Computed values

SevenNet-0 (machine-learned potential) gives PbCdO$_3$ in No. 148 a G$_H$ of 33.82 GPa, a VRH-averaged elastic modulus E of 91.83 GPa, a C$_{11}$ of 185.9 GPa, a C$_{12}$ of 106.1 GPa, a C$_{13}$ of 72.14 GPa and a C$_{33}$ of 127.2 GPa.
PBEsol predicts that YSc$_2$N$_3$ in No. 11 has a G$_H$ of 144.9 GPa, a VRH-averaged elastic modulus E of 347.6 GPa, a ν (Hill average) of 0.199, a longitudinal wave velocity of the polycrystalline aggregate of 8.789 km s⁻¹, a polycrystalline transverse sound velocity of 5.386 km s⁻¹ and an elastic-constant Debye temperature T$_D$ of 768.2 K.
PET-MAD-S 1.6 (machine-learned potential) predicts that B3PAsSb in P3m1 has a G$_H$ of 110.8 GPa, a VRH-averaged elastic modulus E of 260.5 GPa, a C$_{11}$ of 291.9 GPa, a C$_{12}$ of 65.10 GPa, a C$_{13}$ of 39.65 GPa and a C$_{33}$ of 331.5 GPa.
MACE-MPA-0 (machine-learned potential) gives VPdGe in P-62m (remark: not the ground state; doubtful: it relaxed to a cell whose proportions differ from the given one's by over 8%) a G$_H$ of 61.47 GPa, a VRH-averaged elastic modulus E of 162.3 GPa, a C$_{11}$ of 230.7 GPa, a C$_{12}$ of 105.6 GPa, a C$_{13}$ of 128.9 GPa and a C$_{33}$ of 171.7 GPa.
PET-OMAD-S (machine-learned potential) predicts that AlIn$_3$Sc$_2$N$_6$ in No. 12 has a G$_H$ of 105.5 GPa, a VRH-averaged elastic modulus E of 267.3 GPa, a ν (Hill average) of 0.267, a longitudinal wave velocity of the polycrystalline aggregate of 7.073 km s⁻¹, a polycrystalline transverse sound velocity of 3.991 km s⁻¹ and an elastic-constant Debye temperature T$_D$ of 587.4 K.
MACE-MPA-0 (machine-learned potential) gives Ge2AlGa3O8 in P1 a G$_H$ of 25.27 GPa, a VRH-averaged elastic modulus E of 64.97 GPa, a highest zone-center phonon frequency of the computed cell of 907.1 cm⁻¹, an E$_{mix}$ (ref. GeGa$_2$O$_4$ and GeAl$_2$O$_4$, both Ama2) of 1.952 meV atom⁻¹, a ν (Hill average) of 0.285 and a longitudinal wave velocity of the polycrystalline aggregate of 4.615 km s⁻¹.
MACE-MPA-0 (machine-learned potential) gives Mn3CoRu5Bi3 in Imm2 a G$_H$ of 67.29 GPa, a VRH-averaged elastic modulus E of 179.8 GPa, a highest zone-center phonon frequency of the computed cell of 201.6 cm⁻¹, an E$_{mix}$ (ref. MnRu$_2$Bi and MnCo$_2$Bi, both Fm$\bar{3}$m) of 12.09 meV atom⁻¹, a ν (Hill average) of 0.336 and a longitudinal wave velocity of the polycrystalline aggregate of 4.795 km s⁻¹.
PET-OMat-S (machine-learned potential) gives Al$_2$Ga$_2$Sb$_3$As in No. 25 a G$_H$ of 30.56 GPa, a VRH-averaged elastic modulus E of 76.03 GPa, a ν (Hill average) of 0.244, an empirically estimated Vickers hardness of 4.614 GPa, a longitudinal wave velocity of the polycrystalline aggregate of 4.419 km s⁻¹ and a polycrystalline transverse sound velocity of 2.571 km s⁻¹.
PET-OMAD-S (machine-learned potential) gives TiSnO$_3$ in No. 11 a G$_H$ of 39.22 GPa, a VRH-averaged elastic modulus E of 91.12 GPa, a ν (Hill average) of 0.162, a longitudinal wave velocity of the polycrystalline aggregate of 4.382 km s⁻¹, a polycrystalline transverse sound velocity of 2.784 km s⁻¹ and an elastic-constant Debye temperature T$_D$ of 377.4 K.
PET-OMAD-S+D3(BJ) (machine-learned potential) gives HgCd$_5$S$_4$Se$_2$ in No. 156 a G$_H$ of 14.04 GPa, a VRH-averaged elastic modulus E of 39.14 GPa, a C$_{11}$ of 81.11 GPa, a C$_{12}$ of 55.97 GPa, a C$_{13}$ of 45.98 GPa and a C$_{33}$ of 94.73 GPa.
GFN1-xTB (tight binding) gives B$_4$P$_2$AsSb in No. 115 a G$_H$ of 114.4 GPa, a VRH-averaged elastic modulus E of 272.7 GPa, a C$_{11}$ of 323.2 GPa, a C$_{12}$ of 34.73 GPa, a C$_{13}$ of 86.97 GPa and a C$_{33}$ of 265.3 GPa.
rVV10 gives TiHf$_2$Se$_6$ in No. 148 a G$_H$ of 22.92 GPa, a VRH-averaged elastic modulus E of 56.86 GPa, a C$_{11}$ of 109.3 GPa, a C$_{12}$ of 24.89 GPa, a C$_{13}$ of 13.00 GPa and a C$_{33}$ of 43.54 GPa.
PET-OMAD-S (machine-learned potential) predicts that Cu$_2$TiSb in No. 123 has a G$_H$ of 58.59 GPa, a VRH-averaged elastic modulus E of 151.3 GPa, a C$_{11}$ of 196.4 GPa, a C$_{12}$ of 102.2 GPa, a C$_{13}$ of 79.69 GPa and a C$_{33}$ of 178.0 GPa.
PET-MAD-S 1.6 (machine-learned potential) gives SrAgZnAl2 in Imm2 a G$_H$ of 28.49 GPa, a VRH-averaged elastic modulus E of 72.89 GPa, a ν (Hill average) of 0.279, a longitudinal wave velocity of the polycrystalline aggregate of 4.359 km s⁻¹, a polycrystalline transverse sound velocity of 2.413 km s⁻¹ and an elastic-constant Debye temperature T$_D$ of 288.4 K.
MACE-MPA-0 (machine-learned potential) gives Lu2NO in R-3m a G$_H$ of 116.9 GPa, a VRH-averaged elastic modulus E of 285.6 GPa, a C$_{11}$ of 301.2 GPa, a C$_{12}$ of 84.35 GPa, a C$_{13}$ of 104.8 GPa and a C$_{33}$ of 354.8 GPa.
MACE-MPA-0 (machine-learned potential) predicts that ordered Mg$_{0.8}$Zn$_{0.2}$O in No. 87 has a G$_H$ of 101.9 GPa, a VRH-averaged elastic modulus E of 250.4 GPa, a ν (Hill average) of 0.229, a longitudinal wave velocity of the polycrystalline aggregate of 8.366 km s⁻¹, a polycrystalline transverse sound velocity of 4.963 km s⁻¹ and an elastic-constant Debye temperature T$_D$ of 766.3 K.